Calculations on the point defect V_{La}[0] in rocksalt LaSb (32-atom cell) with DFT (PBEsol) yield a DOS within ~0.4 eV of EF of 0.365 states/eV per atom.
Calculations on MnCoIn2 (space group P4/mmm, tetragonal) with DFT (PBE) yield a DOS within ~0.4 eV of EF of 0.995 states/eV per atom, a spin polarization near EF of -50.88 % and a maximum spin magnetic moment on a single atom of 3.275 Bohr magnetons.
With optB86b-vdW, we obtain for the point defect C_{N} (next to 2 Ta and 4 W) in TaWN2 (space group Pmm2, orthorhombic) (16.7% C) a DOS within ~0.4 eV of EF of 0.309 states/eV per atom.
With DFT (PBEsol), we obtain for the point defect Zr_{Ti} (site 2 of 3) in TaTi3Si3Ge (space group Pmm2, orthorhombic) (under -1.2% of biaxial strain in the (001) plane (on the ordered crystal's own axes), 16.7% Zr) a DOS within ~0.4 eV of EF of 0.552 states/eV per atom.
With revPBE, we obtain for D023 HfAl3 (space group I4/mmm) a DOS within ~0.4 eV of EF of 0.278 states/eV per atom.
Calculations on L10 PdPt with DFT (PBEsol) (remark: doubtful) yield a DOS within ~0.4 eV of EF of 1.526 states/eV per atom.
Calculations on Al substituting for Si (next to 6 Co, 1 Ru and 6 Si) in RuCo3Si4 (space group R3) (25% Al) with LAK yield a DOS within ~0.4 eV of EF of 0.198 states/eV per atom, a spin polarization near EF of 3.95 %, a total magnetic moment per cell of 2.059 Bohr magnetons and a maximum spin magnetic moment on a single atom of 0.828 Bohr magnetons.
With LAK, we obtain for Nb2CN (space group Imm2, orthorhombic) a DOS within ~0.4 eV of EF of 0.492 states/eV per atom.
With DFT-LDA, we obtain for WTiNb2O8 (space group Pm) a DOS within ~0.4 eV of EF of 0.472 states/eV per atom.
Calculations on a neutral Nb vacancy (6-fold site) in Nb2S3Te (space group P3m1) (24-atom cell) with optB88-vdW yield a DOS within ~0.4 eV of EF of 0.722 states/eV per atom.
Calculations on a neutral Si vacancy (site 4 of 5) in Si5C4Ge (space group Cm) (30-atom cell) with GFN1-xTB (tight binding) yield a DOS within ~0.4 eV of EF of 0.089 states/eV per atom.
With DFT (PBE), we obtain for Zr substituting for Hf in HfMoC (space group P3m1) (1 in 9) a DOS within ~0.4 eV of EF of 0.618 states/eV per atom.